formula & system & method & remark & E$_{sub}$ (Al replacing Ti, solid Al and Ti as references) [eV] \\
\hline
substitutional Al on the Ti site 4.2 Å below the Si-terminated C49-TiSi$_2$(021) surface & axes a < c < b & RPBE on rescaled rev-vdW-DF2 geometries & the same calculation in rev-vdW-DF2 missed its lab check on pure metals; the real surface would probably be partly covered by its own adatoms & 3.36 \\